First-principles data

BiScTeO6 (P-31c) was studied in DFT (r2SCAN), where its specific isochoric heat capacity cv at T = 298 K equals 0.359 J/g·K.

AgBiO2 (P21/m) was studied in r2SCAN+rVV10, where its specific isochoric heat capacity cv at T = 298 K equals 0.246 J/g·K.

LiCl·H2O (Cmcm) was studied in DFT (r2SCAN), where its specific isochoric heat capacity cv at T = 298 K equals 1.33 J/g·K.

Within DFT (r2SCAN), LiBaAgGeS4 (I-4) is found to have a specific isochoric heat capacity cv at T = 298 K of 0.401 J/g·K.

Within DFT (r2SCAN), YAgSe2 (P-421m) is found to have a specific isochoric heat capacity cv at T = 298 K of 0.272 J/g·K.

ZnIn2Te3S (P1) was studied in r2SCAN+rVV10, where its specific isochoric heat capacity cv at T = 298 K equals 0.235 J/g·K.

Na2Mn(SO4)2·4H2O (P21/c) was studied in r2SCAN+U, where its specific isochoric heat capacity cv at T = 298 K equals 0.962 J/g·K.

SrTiF6·2H2O (P21/c) was studied in DFT (r2SCAN), where its specific isochoric heat capacity cv at T = 298 K equals 0.842 J/g·K.